Computed values

We ran r2SCAN+rVV10 on Au2ScRbSb2 (P-3m1) and found that its density of states at the Fermi level with spin-orbit coupling is 0.25 per eV per atom.
When Co9Ta2Zr (R-3m) is calculated with DFT-r2SCAN, the density of states at the Fermi level with spin-orbit coupling is 1.19 per eV per atom and the E_coh with spin-orbit coupling is 5.28 eV per atom.
We ran DFT-r2SCAN on Sn4Pd2Ba3 (C2/m) and found that its density of states at the Fermi level with spin-orbit coupling is 0.50 per eV per atom.
We ran DFT-r2SCAN on PbAl3B4O12 (R32) and found that its density of states at the Fermi level with spin-orbit coupling is 0.11 per eV per atom.
When Ir2NiGe4 (C2/m) is calculated with DFT-r2SCAN, the density of states at the Fermi level with spin-orbit coupling is 0.31 per eV per atom.
When Au2Cu13 (P-1) is calculated with DFT-r2SCAN, the density of states at the Fermi level with spin-orbit coupling is 0.28 per eV per atom.
When UCe2Se4 (I-42d) is calculated with r2SCAN+rVV10, the density of states at the Fermi level with spin-orbit coupling is 0.62 per eV per atom.
When Ca7Pd2Au2 (Imm2) is calculated with DFT-r2SCAN, the density of states at the Fermi level with spin-orbit coupling is 0.46 per eV per atom.